Simulation summary

DFT-r2SCAN gives Pb_Zn in zinc-blende ZnSe (space group F-43m, No. 216) (charge state 0) a ⟨q_Bader⟩ over 4 Se atoms at 2.9 Å from the defect centre of -0.83 e, a ⟨q_Bader⟩ over 11 Zn atoms at 4.1 Å from the defect centre of 0.80 e and a ⟨q_Bader⟩ over 4 Se atoms at 4.7 Å from the defect centre of -0.80 e.
DFT-r2SCAN predicts that the (V_Se–Re_W) defect complex in 2H-WSe2 (space group P63/mmc, No. 194) (polytype 2H, measured unit-cell dimensions, charge q = -1) has a ⟨q_Bader⟩ over 2 Se atoms at 2.5 Å from the defect centre of -0.49 e, a ⟨q_Bader⟩ over 2 W atoms at 2.5 Å from the defect centre of 0.95 e, a Se Bader charge (one atom, 2.7 Å from the defect center) of -0.50 e, a ⟨q_Bader⟩ over 2 Se atoms at 3.4 Å from the defect centre of -0.60 e, a ⟨q_Bader⟩ over 2 W atoms at 3.5 Å from the defect centre of 1.11 e and a ⟨q_Bader⟩ over 2 Se atoms at 3.5 Å from the defect centre of -0.47 e.